Ge2SbPTe6 (Pm)
functional: MS-B86bl
remark: doubtful: it includes the strain energy of another functional's geometry
GeSbTe₃–GePTe₃ mixing energy (P21/m endmembers as reference): 13.48 meV/atom